First-principles data

According to LDA, the (010) surface of Ge2STe (Cm) (6.0 Å film) has an electron affinity of 4.31 eV.
According to PBEsol, the point defect In<sub>Sr</sub> in cubic strontium fluoride (Fm-3m) (on 1 of 8 sublattice sites) has an energy of substitution of 6.24 eV.
According to PBE, the point defect N<sub>O</sub> (next to 2 Nb) in tetragonal ZrNbO<sub>4</sub> (zirconium niobium oxide) (P-4m2) (on 1 of 16 sublattice sites) (remark: doubtful) has a near-Fermi-level density of states (DOS, window half-width ≈ 0.4 eV) of 0.412 states/eV per atom.
At the PBEsol level, the body-centered tetragonal indium (0 0 1) surface (13.7 Å thick film) (remark: doubtful) shows a near-Fermi-level density of states (DOS, window half-width ≈ 0.2 eV) of 0.463 states/eV per atom.
At the r2SCAN level, an atomically thin sheet of Ge<sub>3</sub>H (F-terminated in place of the outermost H) shows a valence band maximum below the vacuum level of 7.34 eV.
At the PBE+D3(BJ) level, an atomically thin sheet of monoclinic Li<sub>3</sub>AlGa<sub>2</sub>S<sub>6</sub> (lithium aluminum gallium sulfide) (C2) (2L) shows a mean nearest-neighbour (NN) spacing of 2.325 Å, a height difference Δz between the highest and lowest atoms of 7.674 Å and a mean interlayer d-spacing of 5.012 Å.
At the PBEsol level, the point defect Co<sub>In</sub><sup>0</sup> in shandite-type Co<sub>3</sub>InSnS<sub>2</sub> (supercell size: 28 atoms) shows a mean radial shift ⟨Δr⟩ of the defect's first neighbours (negative if inward) of -0.030 Å and a maximum displacement of a host atom from its unrelaxed position of 0.045 Å.
According to PBEsol+D3(BJ), the (10-10) surface of Ga5AlN6 (P31m) (14.3 Å film) has a valence band maximum below the vacuum level of 5.85 eV.
At the AM05 level, the tetragonal Fe-Co-Ni compound Fe<sub>2</sub>CoNi (1 1 0) surface (P4/mmm) (6.1 Å thick film) (remark: doubtful: the cell's symmetry or starting geometry may have kept it from a lower structure) shows a near-Fermi-level density of states (DOS, window half-width ≈ 0.2 eV) of 0.937 states/eV per atom, a spin polarization near the Fermi level of -66.21 % and a largest single-site spin moment (m<sub>max</sub>) of 2.926 μ_B.
At the LDA level, trigonal Al<sub>2</sub>CS (P3m1) shows a CBM effective mass of 0.39 mₑ.
At the LDA level, the (010) surface of Ti2N2O (Cmc21) (9.0 Å film) (remark: doubtful: it includes the strain energy of another functional's geometry) shows a surface energy σ of 1.57 J m⁻².
According to PBE, monoclinic HfZrTi<sub>2</sub>O<sub>8</sub> (hafnium zirconium titanium oxide) (C2) (remark: doubtful: it includes the strain energy of another functional's geometry) has an excess enthalpy over a mechanical mixture of C2 HfTiO<sub>4</sub> and C2 ZrTiO<sub>4</sub> of 0.400 meV atom⁻¹.
At the PBE level, a film with its surfaces parallel to the (110) planes of iron mononitride (≈9-Å-thick layer) shows a cell parameter a of 2.994 Å, a cell parameter along the b axis of 4.234 Å, a mean nearest-neighbour (NN) spacing of 1.796 Å and a height difference Δz between the highest and lowest atoms of 7.602 Å.
At the PBEsol level, a neutral Pb vacancy in PbCl2 (Fm-3m) (24-atom cell, Cl-rich) shows an energy of formation of 1.81 eV.
At the BLYP level, the tetragonal ScSnSe<sub>2</sub>I (1 0 0) surface (I-4m2) (4.5 Å thick film) (remark: doubtful: it includes the strain energy of another functional's geometry) shows a surface energy σ of 0.08 J m⁻².
At the LDA level, the (11-20) surface of ZrMoN2 (P-6m2) (7.3 Å film) shows a vacuum work function of 4.06 eV.